First-principles data

Nb4SiSb4 in I4/m, (110) surface, slab: large by RPBE (remark: relaxed again to a volume 8% larger than its try's) → adsorption energy of atomic hydrogen at the GGA-RPBE level 0.34 eV, OH adsorption energy (RPBE) -0.22 eV, RPBE adsorption energy of H relative to that of OH 0.55 eV
CaPt2Al2 in #139, (1 0 1) surface by r²SCAN → specific surface energy 1.33 J/m2
MgNi2Ga in #225 by r²SCAN → shear elastic modulus 45 GPa, Young's modulus E 121 GPa
Sr3MgSi2O8 in #15, (0 1 0) surface by r²SCAN → specific surface energy 1.18 J/m2
CsGa(SeO4)2 in #12 by r²SCAN+rVV10 → shear elastic modulus 25 GPa, Young's modulus E 62 GPa
TmLuCl6 in #148 by r²SCAN → heat of formation -2.58 eV/atom
Ba8B12S7 in P4/mmm by r²SCAN+rVV10 → average surface energy γ_avg of the Wulff particle 0.64 J/m2, Wulff area ratio A_{hkl}/A_total for the dominant form 63 %, equilibrium morphology flatness 3.13, degree of elongation of the equilibrium particle shape 1
KC3H3O4N2·H2O in #58 by r²SCAN → self-trapped hole level depth 2.40 eV, hole self-trapping energy 0.88 eV